Calculated properties

1. LiMnO2 (P-1), biaxially strained by -1.5% in the (001) plane: PBE longest Li bond length in the first coordination shell 2.292 Å, perpendicular strain ε⊥ along the (001) normal 0.672 %